DFT results

* gas-phase formation of Si(CH3)3(SCH3) and CH4 from Si(CH3)4 and CH3SH by protonolysis: ωB97X-D3(BJ) length of the first reactant's silicon–carbon bond undergoing reaction 1.88 angstrom, BO_Mayer(Si–C) of the reacting bond in reactant 1 1.12, q_Hirshfeld(Si) in the first reactant 0.39 e, reacting H-S bond distance in reactant 2 1.34 angstrom, Mayer bond order of the reacting H-S bond in the second reactant 0.98
* the second intermediate in the aqueous cleavage of the Si-C bond of Si(OH)2F-CH3 (a cluster model of a low-k organosilicate) by NH2O⁻, 3 further explicit waters, etchant at 1 mol/L, associative path; at this point: adduct: B3LYP-D4/C-PCM length of the Si–C bond to the leaving group 1.924 angstrom